According to detailed balance with unit sticking on rev-vdW-DF2, Al(CH3CH(CH2)CH3)2(acac) on Al/Ru-terminated RuAl(110) (acac: acetylacetonate) (remark: this method missed its lab check on binding energies) has a log10 k_des (s⁻¹) at 200 °C of -5.3, a log10 k_des (s⁻¹) at 300 °C of -0.5 and a log10 k_des (s⁻¹) at 400 °C of 2.8.